First-principles data

DFT (LDA) predicts that Pt substituting for Fe (site 1 of 3) in CoFe7 (space group I4/mmm) (substitution level 1/28) has an electronic density of states near the Fermi level (within about 0.4 eV) of 1.017 states/eV per atom, a spin polarization near EF of 3.88 %, a net spin magnetization integrated over the cell of 68.08 μ_B and a largest atomic spin magnetic moment of 2.350 μ_B.